DFT results

Q: What does r2SCAN meta-GGA give for Te substituting for P in ZrIrP (Pnma) (1 in 8)?
A: The substitutional energy is 2.89 eV.

Q: What does MACE-MPA-0 (machine-learned potential) give for cesium at the rubidium position in Rb2TeO2F4 (I4/m) (1 out of 8)?
A: The substitutional energy is -0.05 eV.

Task: estimate the optPBE-vdW result for zinc at the cobalt position in LaRh2CoB (P2/m) (1 out of 6) (remark: doubtful: it includes the strain energy of another functional's geometry).
Answer: substitutional energy -0.10 eV

Q: What does HSE06 hybrid DFT give for phosphorus at the sulfur position (next to 1 Ag and 3 In) in silver indium disulfide (Pmn21) (1 out of 16) (remark: doubtful: it includes the strain energy of another functional's geometry)?
A: The substitutional energy is 1.06 eV.

Task: estimate the r2SCAN meta-GGA result for hafnium at the vanadium position in Ta2VSi2 (P4/mbm) (1 out of 6).
Answer: substitutional energy -0.07 eV

Q: What does r2SCAN meta-GGA give for iron at the manganese position in HMnOCl (Cmc21) (1 out of 8)?
A: The substitutional energy is 1.62 eV.

Q: What does PBEsol+D3 give for tin at the indium position (site 2 of 3) in In3PAs2 (P21) (1 out of 12) (remark: doubtful: it includes the strain energy of another functional's geometry)?
A: The substitutional energy is 0.78 eV.

Q: What does r2SCAN+SOC give for gold at the copper position in NbPtCu4 (F-43m) (1 out of 16) (remark: doubtful: it includes the strain energy of another functional's geometry)?
A: The substitutional energy is 0.52 eV.

Q: What does PET-OMat-S (machine-learned potential) give for Zr substituting for Hf in Hf2NbPd9 (P4/mmm) (1 in 4)?
A: The substitutional energy is 0.22 eV.

Task: estimate the HSE06 hybrid DFT result for Y substituting for Nb in ferroelectric LiNbO3 (R3c) (1 in 8) (remark: doubtful: it includes the strain energy of another functional's geometry).
Answer: substitutional energy 3.91 eV

Task: estimate the DFT (PBEsol) result for Pt substituting for Ag (4-fold site) in LaAg2Al2 (Cmme) (1 in 12).
Answer: substitutional energy -1.52 eV

Task: estimate the r2SCAN meta-GGA result for Mg substituting for Ti (next to 8 Mn) in Ti4Mn3Fe (P4/mmm) (1 in 16) (remark: doubtful).
Answer: substitutional energy 0.94 eV